In2Cu2PdIrTi2 (P-4m2) by r²SCAN => average QTAIM charge of Ti 1.44 e, average QTAIM charge of Ir -1.71 e, average QTAIM charge of Pd -1.18 e, average QTAIM charge of Cu -0.33 e, average QTAIM charge of In 0.33 e
Ir3Ru2Co (P2_1/m) by r²SCAN => average QTAIM charge of Co 0.42 e, average QTAIM charge of Ru 0.23 e, average QTAIM charge of Ir -0.29 e
MgZr2Rh2 (Immm) by r²SCAN => average QTAIM charge of Mg 1.50 e, average QTAIM charge of Zr 1.41 e, average QTAIM charge of Rh -2.16 e
V2P (P-62m) by r²SCAN => average QTAIM charge of V 0.86 e, average QTAIM charge of P -1.72 e
CoNi2Zn (Pmmm) by r²SCAN => average QTAIM charge of Co 0.16 e, average QTAIM charge of Ni -0.19 e, average QTAIM charge of Zn 0.23 e
MnCsICl6 (C2) by r2SCAN+U+rVV10 => average QTAIM charge of Cs 0.88 e, average QTAIM charge of Mn 1.59 e, average QTAIM charge of I 0.76 e, average QTAIM charge of Cl -0.54 e
FrO8 (Immm) by r²SCAN => average QTAIM charge of Fr 0.97 e, average QTAIM charge of O -0.12 e
FeBr3 (R-3) by r2SCAN+U+rVV10 => average QTAIM charge of Fe 1.47 e, average QTAIM charge of Br -0.49 e
TaAg2TlS4 (Ama2) by r2SCAN+rVV10 => average QTAIM charge of Tl 0.70 e, average QTAIM charge of Ag 0.36 e, average QTAIM charge of Ta 1.97 e, average QTAIM charge of S -0.85 e
KCeC2O6 (C2/c) by r2SCAN+U => average QTAIM charge of K 0.89 e, average QTAIM charge of Ce 2.29 e, average QTAIM charge of C 2.36 e, average QTAIM charge of O -1.32 e
Sn3Ni12Sb (P4/mmm) by r²SCAN => average QTAIM charge of Ni -0.17 e, average QTAIM charge of Sn 0.57 e, average QTAIM charge of Sb 0.35 e
Ir4RhLa8 (R-3m) by r²SCAN => average QTAIM charge of La 1.16 e, average QTAIM charge of Rh -1.61 e, average QTAIM charge of Ir -1.91 e
Y3AlSe6 (Cmc21) by r2SCAN+rVV10 => average QTAIM charge of Y 1.97 e, average QTAIM charge of Al 2.23 e, average QTAIM charge of Se -1.36 e
Na6AgCl8 (Fm-3m) by r²SCAN => average QTAIM charge of Na 0.88 e, average QTAIM charge of Ag 0.83 e, average QTAIM charge of Cl -0.77 e
Ge2Br3F (C2/m) by r2SCAN+rVV10 => average QTAIM charge of Ge 1.14 e, average QTAIM charge of Br -0.51 e, average QTAIM charge of F -0.77 e
GaAu4Cu4 (I4/mmm) by r²SCAN => average QTAIM charge of Cu 0.22 e, average QTAIM charge of Au -0.41 e, average QTAIM charge of Ga 0.76 e